DFT results

Task: estimate the r2SCAN result for the (110) surface of CaCl2 [Pbcn].
Answer: surface energy per unit area 0.3 J/m²

Task: estimate the r2SCAN result for the (111) face of Li23Mg6V3N16 [I-43m].
Answer: surface energy per unit area 0.7 J/m²